Simulation summary

| formula | system | method | remark | result |
|---|---|---|---|---|
| a-HfO2 with a surface OH coverage of 6.7 per nm² | reaction O-[C3H7Cl2Si]* + HfCp(NMe2)3 → O-Hf(C5H5)(NMe2)2* + [C3H7Cl2Si]NMe2* (HfCp(NMe2)3 = (cyclopentadienyl)tris(dimethylamido)hafnium) at a full inhibitor layer of trichloro(propyl)silane (bound by Si(nPr)Cl3 + H* → SiC3H7Cl2* + HCl; 2.5 per nm²), less one molecule per cell,, slab cell with a surface area of 1.19 nm² | r2SCAN+rVV10 | not checked against measurements; one patch of a glass that a learned potential made; other bonds change too | adsorbed-product state energy with respect to the isolated reactants -0.86 eV |
| dissociation of adsorbed H2O into adsorbed OH and H on the Al/Co-terminated CoAl(110) surface | - | RPBE//rev-vdW-DF2 | not checked against measurements | reaction energy at infinite separation of the adsorbed species -0.79 eV |
| reaction HCOOH* → HCO* + OH* on Ru(0001) precovered with 1.3 PhEt per nm² | 1.59 nm² cell, PhEt: ethylbenzene | rev-vdW-DF2 | not checked against measurements; an adsorbed state may be short-lived | reaction energy at infinite separation of the adsorbed species -0.67 eV |
| LaAlO3 (amorphous) | reaction La-O + NH3 → La-NH2 + H-O of one molecule with one La-O bond, single 2.28 Å bond picked for low TS energy, attacked La 6-fold coordinated by O, leaving O 3-fold coordinated by La with its other bonds at 103° and 114° to this one | r2SCAN on r2SCAN+rVV10 geometries | the same calculation in r2SCAN+rVV10 missed its lab check on reaction energies; a learned potential made the glass; other bonds change too; the search is unsure in glasses with a metal; the attacked bond doesn't fully break | overall reaction energy from the free gas molecule and guest-free glass to the product (negative if downhill) -0.18 eV |
| the reaction CH2* → CH* + H* on Si/Ti-terminated C54-TiSi2(131) (axes a < b < c) | - | optB88-vdW//rev-vdW-DF2 | not checked against measurements | reaction energy at infinite separation of the adsorbed species 0.10 eV |
| unpassivated clean AlN(10-10) surface | reaction Sc (adatom) + Al (top layer) → Sc (top layer) + Al (adatom) (an adatom's exchange into the top layer), lateral cell area of 1.23 nm² | HSE06-D3(BJ)//r2SCAN+rVV10 | not checked against measurements | E_rxn -0.40 eV; energy of reaction to the product, lowest-energy site found -0.56 eV |
| amorphous carbon-doped silicon oxide (SiCOH) with a methyl/Si molar ratio of unity (represented by Si22C22O33H66) | reaction Si-O + H2O → Si-OH + H-O of one molecule with one Si-O bond, one bond chosen as representative, 1.63 Å long, coordination 3 O + 1 C at the attacked Si and 2 Si at the leaving O, angle at that O 130° | r2SCAN on r2SCAN+rVV10 geometries | the same calculation in r2SCAN+rVV10 missed its lab check on reaction energies; the glass is a bond-switching model | overall reaction energy from the free gas molecule and guest-free glass to the product (negative if downhill) 0.17 eV |
| dissociation of adsorbed CH3CH2CH2C into adsorbed CH3CH2CHC and H on the Al/Rh-terminated RhAl(110) surface | - | rev-vdW-DF2 | not checked against measurements | reaction energy at infinite separation of the adsorbed species -0.20 eV |
| CH3NH2* dissociation to CH2NH2* + H* at the (110) surface of tungsten | - | r2SCAN+rVV10//rev-vdW-DF2 | not checked against measurements | reaction energy at infinite separation of the adsorbed species -0.81 eV |
| reaction Ni(iPr-amd)* → Ni(CH3CH(CH2)NC(CH3)NCH(CH3)CH3)* + H* on Al/Ni-terminated NiAl(110) | iPr-amd: N,N'-diisopropylacetamidinate | rev-vdW-DF2 | this method puts whole depositions too far uphill | reaction energy at infinite separation of the adsorbed species 0.47 eV |
| amorphous Si3N4 with surface densities of 4.3 NH2 and 4.3 NH per nm² | reaction N-H* + Ru(EtCp)2 → N-Ru(EtCp)* + EtCpH (Ru(EtCp)2 = bis(ethylcyclopentadienyl)ruthenium) at a full inhibitor layer of dichlorodimethylsilane (bound by SiMe2Cl2 + H* → SiC2H6Cl* + HCl; 2.6 per nm²), slab cell with a surface area of 1.16 nm² | r2SCAN+rVV10 | not checked against measurements; its edge-sharing tetrahedra may be unusually reactive; one patch of a glass that a learned potential made; the slab has a lower form | adsorbed-product state energy with respect to the isolated reactants 3.06 eV |
| reaction Ti(C6H6)* → Ti(cyclo[CCHCHCHCHCH])* + H* on Al-terminated γ-TiAl(110) | - | optB88-vdW//rev-vdW-DF2 | this method puts whole depositions too far uphill | reaction energy at infinite separation of the adsorbed species 0.38 eV |
| the reaction CHCHCCH* + O* → CHCCHC* + OH* on Ir(211) | - | r2SCAN+rVV10//rev-vdW-DF2 | not checked against measurements | reaction energy at infinite separation of the adsorbed species 0.25 eV |
| otherwise clean 1 ML Ge/Si(001)-(2×1) | reaction BH* → B* + H* (decomposition of an adsorbed fragment; the group's H moves to a surface Ge atom that is three or more bonds from its site) bridging neighbouring atoms of two dimers in one row (Ge and Ge), lateral cell area of 2.36 nm² | HSE06-D3(BJ)//r2SCAN+rVV10 | not checked against measurements; a state with two lone dangling bonds may have a lower, spin-polarized form; its electronic state is in doubt; the reference surface relaxed to a lower form; the surface rearranged as it relaxed | E_rxn 1.41 eV |
| CCHCHC(O)CHC* fragmentation step giving CHCHC* + CCHCO* on an Rh(111) slab | - | RPBE//rev-vdW-DF2 | not checked against measurements | reaction energy at infinite separation of the adsorbed species 0.04 eV |
| Ta(NH)Cl2* dissociation into TaCl2* + NH* on the nitrogen-terminated (10-11) surface of ε-TaN | - | optB88-vdW//rev-vdW-DF2 | this method puts whole depositions too far uphill | reaction energy at infinite separation of the adsorbed species 0.46 eV |
| the reaction C2H5* → CH3CH* + H* on N/Ti-terminated TiN(100) | - | optB88-vdW//rev-vdW-DF2 | not checked against measurements | reaction energy at infinite separation of the adsorbed species 1.43 eV |
| dissociation of adsorbed CH2C(CH2)C(CH)CH into adsorbed CH2C(CH2)CCH and adsorbed CH on the Ru/Si-terminated (110) surface of CsCl-type RuSi | - | optB88-vdW//rev-vdW-DF2 | not checked against measurements; the surface itself rearranges | reaction energy at infinite separation of the adsorbed species 0.49 eV |
| methylated a-SiO2 representing SiOCH, with surface densities of 2.8 nm⁻² for Si-CH3 and 1.4 nm⁻² for OH | reaction PH2(tBu) → C4H10P* + H* (by P-H scission, with the H going to the surface's O, opening one of the surface's Si-O bonds; PH2(tBu) = (tert-butyl)phosphine), slab cell with a surface area of 1.45 nm² | r2SCAN+rVV10 | not checked against measurements; one patch of a glass that a learned potential made; the slab may have a lower form | adsorbed-product state energy with respect to the isolated reactants 1.59 eV |
| CH4(a) → CH3(a) + H(a) on the Si-terminated (111) face of CoSi2 | - | rev-vdW-DF2 | not checked against measurements | reaction energy at infinite separation of the adsorbed species -0.12 eV |
| surface reaction CNH2(a) → CNH(a) + H(a) on the Si termination of hexagonal MoSi2(10-11) | - | r2SCAN+rVV10//rev-vdW-DF2 | not checked against measurements | reaction energy at infinite separation of the adsorbed species -0.45 eV |
| surface reaction SiHBr3(a) → SiHBr2(a) + Br(a) on the Si termination of TiSi(210) (unit cell axes b < c < a) | - | r2SCAN+rVV10//rev-vdW-DF2 | not checked against measurements | reaction energy at infinite separation of the adsorbed species -0.65 eV |
| wurtzite-structure (B4) CoO(0001) with 5.7 bridging OH per nm², standing in for the native oxide of cobalt | reaction O-H* + HfCp(OMe)3 → O-Hf(C5H5)(OMe)2* + MeOH (HfCp(OMe)3 = (cyclopentadienyl)trimethoxohafnium), slab cell with a surface area of 1.40 nm² | HSE06-D3(BJ)//r2SCAN+rVV10 | not checked against measurements | adsorbed-product state energy with respect to the isolated reactants -1.76 eV; overall reaction energy, separated reactants to separated products -1.17 eV; by-product desorption energy 0.60 eV |
| Al–acac bond scission (Al(acac)Cl2* → AlCl2* + acac*) over Al/Ir-terminated IrAl(110) | acac: acetylacetonate | RPBE//rev-vdW-DF2 | this method puts whole depositions too far uphill | reaction energy at infinite separation of the adsorbed species 0.14 eV |
| CH3NH* dissociation to CH3N* + H* on Si-terminated IrSi(011) (cell axes ordered b < a < c) | - | rev-vdW-DF2 | not checked against measurements | reaction energy at infinite separation of the adsorbed species 0.90 eV |
| otherwise H-passivated Si(001)-2×1 surface | reaction Ge2H6(g) → GeH3* + GeH3* (dissociative adsorption; GeH3 goes to the Si atom and GeH3 to the Sb atom) at the two atoms of one dimer (bare Si and bare Sb), lateral cell area of 2.36 nm² | r2SCAN+rVV10 | not checked against measurements; other bonds change too; the surface rearranged as it relaxed | reaction energy relative to the separated reactants -0.45 eV |
| the reaction Ta(CH3)I4* + H* → TaI4* + CH4* on Al-terminated Al3Ta(110) | - | optB88-vdW//rev-vdW-DF2 | this method puts whole depositions too far uphill | reaction energy at infinite separation of the adsorbed species -1.49 eV |
| amorphous SiOCN with 11% H (modelled as Si40O40N18C10H14) | reaction Si-O + H2O → Si-OH + H-O of one molecule with one Si-O bond, at one 1.67 Å bond picked for a low product, with the attacked Si bonded to 3 O and 1 C, and the leaving O to 2 Si at an angle of 172° to the bond | r2SCAN on r2SCAN+rVV10 geometries | the same calculation in r2SCAN+rVV10 missed its lab check on reaction energies; the glass is a bond-switching model | overall reaction energy from the free gas molecule and guest-free glass to the product (negative if downhill) -0.97 eV |
| amorphous TiO2 with 4.1 OH per nm² | reaction O-H* + Hf(NMe2)4 → O-Hf(NMe2)3* + HNMe2 (Hf(NMe2)4 = tetrakis(dimethylamido)hafnium) at a full inhibitor layer of 3-hexyne (bound by hexyne + H* → C6H11*; 2.7 per nm²), 1.46 nm² cell | optB88-vdW//r2SCAN+rVV10 | not checked against measurements; one patch of a glass that a learned potential made | overall reaction energy, separated reactants to separated products -0.61 eV |
| SiH2(a) → SiH(a) + H(a) on the Si-terminated (111) face of NiSi2 | - | optB88-vdW//rev-vdW-DF2 | not checked against measurements | reaction energy at infinite separation of the adsorbed species -0.12 eV |
| the reaction CH3CHC* → CH2CHC* + H* on Ni/Si-terminated NiSi(111) | - | r2SCAN+rVV10//rev-vdW-DF2 | not checked against measurements | reaction energy at infinite separation of the adsorbed species -0.16 eV |
| reaction of Al(CH3CH(CH2)CH3)3Cl* with RuCl3* to form Al(CH3CH(CH2)CH3)2Cl* and Ru(CH3CH(CH2)CH3)Cl3* on aluminum-terminated RuAl(100) | - | r2SCAN+rVV10//rev-vdW-DF2 | this method puts whole depositions too far uphill; a bond is so stretched that an adsorbate may be little more than its pieces | reaction energy at infinite separation of the adsorbed species -1.10 eV |